Calculated properties

According to DFT (PBEsol), ordered SnS1.5Se0.5 (space group Imm2, no. 44) (remark: doubtful) has a hole mass (harmonic mean over directions) of 0.529 m_e.